BiCaLi (space group #62)
functional: HSE06
magnetic moment: 0.0 μ_B/atom

Sc5Co2 (space group C2/c)
functional: r²SCAN
average volume per atom: 20 Å³ per atom

LiNH7B (space group #19)
functional: r²SCAN+rVV10
shear elastic modulus: 3 GPa
E-modulus: 9 GPa

Mg2BaO3 (space group #12)
functional: AFQMC on cohesion (with the RPA's size correction)
AFQMC cohesive energy: 4.94 eV/atom
proportion of the cohesion energy arising from correlation effects: 34 %